PtCuSn2 in P-3m1 / PET-OMAD-S (machine-learned potential) / lowest optical phonon at the zone centre (negative if imaginary): 101.5 cm⁻¹
WO3 in Pm-3m / r2SCAN / lowest optical phonon at the zone centre (negative if imaginary): -275.0 cm⁻¹
Ca1 Cd1 S8 Zn6 in #111 / PBE+D3(BJ) / lowest optical phonon at the zone centre (negative if imaginary): 48.56 cm⁻¹
cubic perovskite YAlO3 / PBEsol / lowest optical phonon at the zone centre (negative if imaginary): -87.97 cm⁻¹